Calculated properties

With PBEsol, we obtain for dhcp Ag (biaxially strained by -3% in the (0001) plane) a density of electronic states g(E) within roughly 0.2 eV on either side of the Fermi level of 0.268 states/eV per atom, a mean carrier speed at the Fermi energy of 13.91 10⁵ m/s, a free-carrier plasma energy averaged over all directions of 9.207 eV, a bare in-plane plasma frequency ω_p,ab of 9.282 eV, an unscreened plasma frequency along c of 9.053 eV and a direction-averaged resistivity scaling figure of merit (ρ_0λ) of 8.210 10⁻¹⁶ Ω m². In the lab, unstrained Ag (Fm-3m) shows a plasma energy of 9.2 eV (optical constants), a plasma energy of 8.88 eV (Drude fit to reflectance) and a plasma energy of 9.2 eV (Drude plasma energy).

Calculations on zincblende InP (+1% uniaxial deformation along [111]) with PET-OMat-S+D3(BJ) (machine-learned potential) yield a lowest Γ-point phonon frequency excluding acoustic modes (imaginary reported as negative) of 293.1 cm-1.

With LDA, we obtain for the Ti-Ga compound Ti₂Ga [P6₃/mmc] a density of electronic states g(E) within roughly 0.2 eV on either side of the Fermi level of 1.186 states/eV per atom.

Calculations on LaRhGa3 [I4mm] with PBEsol yield a bulk elastic modulus of 95 GPa.